adsorbate-free Si(001)-(2×1), reaction SiH3CH3(g) → SiH2CH3* + H* (dissociative adsorption) at facing atoms of two dimer rows (bare Si and bare Si), 2.36 nm² supercell by HSE06-D3(BJ)//r2SCAN+rVV10 (remark: not checked against measurements; a state with two lone dangling bonds may have a lower, spin-polarized form) -> reaction energy (from the separated reactants to the product) -2.15 eV